Computed values

Q: What does r2SCAN meta-GGA give for a sheet of TaSnSe2S2?
A: The density of states N(E) averaged over approximately E$_F$ ± 0.2 eV is 0.358 states/eV per atom.